In$_{2}$PO$_{5}$ (space group #2) / optB88-vdW / theoretical E$_{g}$: 1.97 eV
gamma-CuI (space group F-43m), (110) surface, 6.3 Å film / PBEsol / E$_{vac}$ − E$_{VBM}$: 4.87 eV [measured: CuI (F-43m): ionisation energy = 6 eV (photoemission threshold)]
ordered YTiGe$_{0.5}$Si$_{0.5}$ (space group #99), neutral point defect V$_{\mathrm{Si}}$, 24-atom cell / LDA / mean density of states in a window of roughly ±0.4 eV centred on E$_{F}$: 1.104 states/eV per atom
Sr$_{3}$As$_{2}$O$_{8}$ (space group #166), neutral point defect V$_{\mathrm{O}}$ (2-fold site), 52-atom cell / PBE0+D4 / theoretical maximum bandgap in the neighbourhood of the Fermi energy: 5.612 eV / theoretical energy gap between occupied and unoccupied states: 5.612 eV
V$_{6}$HgGe (space group #200) / PBEsol / unit-cell parameter a: 4.809 Å / volumetric mass density: 8.644 g cm⁻³ / mean nearest-neighbor separation: 2.390 Å / average distance d$_{avg}$ from Hg to the 12 nearest atoms: 2.714 Å
VNbO$_{4}$ (100) surface (space group #44), 4.0 Å film / PBE / magnetization M: 0.33 μB per atom
CdS (cadmium sulfide), film with its surfaces parallel to the (110) planes, about 10 Å thick, with Te for the outermost S / LAK / electron affinity χ: 3.69 eV
ordered Zr$_{0.5}$Ti$_{0.5}$N (space group #123), neutral point defect O$_{\mathrm{i}}$, 32-atom cell / PBE / mean density of states in a window of roughly ±0.4 eV centred on E$_{F}$: 0.409 states/eV per atom